DFT results

Crystal & Symmetry & System & Functional & Remark & Result \\
\hline
Na2HgSnSe3S & P1 & - & PBEsol & - & calculated band gap 1.14 eV \\
hexagonal SrNi$_2$Al$_9$ & P6/mmm & - & HSE06 & - & density of states within about 0.4 eV of the Fermi level 0.289 states/eV per atom \\
rhombohedral InTe & R$\bar{3}$m & (0001) in-plane biaxial strain of -2.4%, no out-of-plane cell relaxation & rev-vdW-DF2 & - & energy relative to the unstrained cell 9.626 meV/atom; mean in-plane stress, positive in tension -1.690 GPa \\
MgCd2WN4 & I-42m & - & PET-MAD-S 1.6 (machine-learned potential) & - & lowest optical phonon at the zone centre (negative if imaginary) 114.6 cm⁻¹ \\
LiScSn2O6 & R3 & +1.2% uniaxial strain along [0001] & N12 & - & volume 11.4 Å³/atom \\
rock-salt GaP & Fm-3m & - & r2SCAN & - & density of states within about 0.4 eV of the Fermi level 0.449 states/eV per atom; highest zone-centre vibration of the computed cell 278.5 cm⁻¹ \\
hexagonal NaH & P6$_3$/mmc & - & r2SCAN & - & calculated band gap 2.99 eV \\
KNaCdO2 & C2/m & - & MACE-MPA-0 (machine-learned potential) & without LO-TO splitting & highest zone-center phonon frequency 440 cm-1 \\
rhombohedral HgTlAs$_3$O$_6$ & R3 & - & PBEsol & - & elastic Debye temperature 170.3 K \\
wurtzite InAs & P6$_3$mc & +1.6% [0001] uniaxial strain & rev-vdW-DF2 & - & lowest optical phonon at the zone centre (negative if imaginary) 47.11 cm⁻¹ \\
cubic ScZrCo$_4$ & F$\bar{4}$3m & - & PBEsol & - & volume 12.9 Å³/atom \\
rhombohedral LaFe$_2$Si & R$\bar{3}$m & - & HSE06 & - & calculated band gap 0.00 eV \\